{"formula": "Ba2Y2Ag2S4TeSe", "sg": "Amm2", "xc": "PET-MAD-S 1.6 (machine-learned potential)", "remark": "doubtful: the cell and its end members may not have kept one structure", "energy of mixing from BaYAgS2Se and BaYAgS2Te in the Cmcm structure [meV/atom]": 6.118}